DFT results

Q: What does DD-PBE0 on HSE06 geometries give for Ti on Zr's site next to interstitial O in monoclinic ZrO2 (P21/c) (charge +1, spin 1/2, about C1 symmetry, nucleus: Zr with 8 O at 2.05 to 2.78 Å, 2.78 Å from the atom with the most spin)?
A: The quadrupolar coupling constant of ⁹¹Zr is -39.5 MHz and the net spin within the atom's Voronoi cell is -0.004 electrons.